Calculated properties

cubic Mg₄TeSe₃ (space group Pm3̄m, No. 221); AM05 (remark: doubtful: it includes the strain energy of another functional's geometry); alloy formation enthalpy from the Fm3̄m parent compounds MgSe and MgTe 42.29 meV/atom